DFT results

rhombohedral HgNi3RbS2 (No. 166) / DFT-PBEsol / E_f: -0.47 eV per atom